First-principles data

crystal; symmetry; system; theory; remark; result
SrCa2Cr3Ni3P6; F222, No. 22; -; PBEsol+DMFT; -; "largest long-lived d-shell local moment in the paramagnetic state 0.693 μ_B; highest instantaneous on-site magnetic moment of the d electrons 2.083 μ_B; quasiparticle mass enhancement 1.484"
La2Ni3P4; P-4m2, No. 115; neutral Vac_Ni (site 2 of 3), 36-atom supercell; GAM; -; electronic DOS in a window of about ±0.4 eV centered on the Fermi energy 0.459 states/eV per atom
UPO4Cl; Cmcm, No. 63; -; DFT (PBEsol); -; frequency of the lowest Γ-point optical mode (negative values denote imaginary frequencies) 41.66 cm⁻¹
TaTe2Br2; C2/m, No. 12; Sb_Te (4-fold site), 1 in every 16 substituted; r2SCAN+D3(BJ); -; substitution energy 0.56 eV
BaPd2Sb2; P4/nmm, No. 129; Pb_Sb (4-fold site), 1 in every 12 substituted; mBEEF; -; electronic DOS in a window of about ±0.4 eV centered on the Fermi energy 0.505 states/eV per atom
La2Pt3InGa4; C222; Pb substituting for Ga (site 1 of 3), 1 in 12; r2SCAN+rVV10; -; substitution energy 1.15 eV
K3LaF6; C2/m, No. 12; -; DFT (PBEsol); -; electron effective mass 0.60 m₀
B20 PtAl(001) surface; P2_13, No. 198; film thickness 9.7 Å; DFT (PBEsol); -; electronic DOS in a window of about ±0.2 eV centered on the Fermi energy 0.291 states/eV per atom
AgBSe2; -; neutral Ag_Se (3-fold site) in a sheet, 32-atom supercell; DFT (LDA); doubtful; E_vac − E_CBM 4.30 eV
TlSe-type InGaTe2; -; Cd_In, 1 in every 8 substituted; hybrid DFT (HSE06); -; substitution energy 0.71 eV
In6GaBi; P4/mmm, No. 123; Sn_In (next to 4 Ga and 8 In), 1 in every 24 substituted; DFT (PBEsol); -; "unit-cell parameter a 4.645 Å; lattice parameter c 9.505 Å; avg. dopant–NN distance (12 neighbors) 3.247 Å; per-atom volume change ΔV/V_0 0.545 %"
Cd4HgZnSe6; P3m1; Ag substituting for Cd (site 3 of 4), 1 in 16; hybrid DFT (HSE06); doubtful: a missing or small moment may come from starting with too little spin, or none; "calculated widest band gap in the vicinity of the Fermi level 0.935 eV; calculated HOMO-LUMO gap 0.000 eV; M_tot per cell 0.000 μ_B; maximum spin magnetic moment on a single atom 0.000 μ_B"
IrCoCuAl(110) surface; F-43m, No. 216; film thickness 8.2 Å; vdW-DF; -; "electronic DOS in a window of about ±0.2 eV centered on the Fermi energy 1.058 states/eV per atom; near-E_F spin polarization -59.21 %; maximum spin magnetic moment on a single atom 1.568 μ_B"
Sc2NbZn; P4/mmm, No. 123; Mo_Nb, 1 in every 8 substituted; DFT (r2SCAN); doubtful: the average over energy may be far from the value at the Fermi level itself, and can even change the other way; electronic DOS in a window of about ±0.4 eV centered on the Fermi energy 0.847 states/eV per atom
FeTi2Si2; C2/m, No. 12; -; PET-OMat-S (machine-learned potential); -; "polycrystalline shear modulus in the Voigt-Reuss-Hill approximation 88.31 GPa; aggregate Young's modulus Y (VRH) 223.9 GPa; VRH Poisson's ratio 0.268; isotropic aggregate V_P 7.523 km s⁻¹; speed of sound (shear waves, polycrystal) 4.238 km s⁻¹; Θ_D (elastic) 582.0 K"
ScSbSe; P4/nmm; (110) surface, 10.7 Å film; r2SCAN+rVV10; -; calculated energy gap 0.00 eV
MgCo4Ge6; I-42m; (001) surface, 12.9 Å film; HISS; -; calculated energy gap 0.00 eV
YRhGa; Pnma; (010) surface, 8.5 Å film; DFT (PBEsol); -; electronic DOS in a window of about ±0.2 eV centered on the Fermi energy 0.718 states/eV per atom
Hf2C; P-3m1, No. 164; -; vdW-DF2; -; V/N 17.1 Å3/atom
antifluorite Li2S(110) surface; -; film thickness 8.0 Å; vdW-DF; -; E_vac − E_CBM 1.61 eV
CoCuAl12; Cmmm; -; PET-OMat-S (machine-learned potential); -; V/N 15.2 Å3/atom
Y2Sc2CSb2(100) surface; I4/mmm, No. 139; film thickness 8.9 Å; DFT (PBEsol); -; surface energy per unit area 1.23 J/m^2
W4Mo4Cr; Fmmm; (010) surface, 9.3 Å film; hybrid DFT (HSE06); -; calculated energy gap 0.00 eV
ScHfCu; P4/nmm; (100) surface, 7.8 Å film; DFT (PBEsol); -; surface energy per unit area 1.88 J/m^2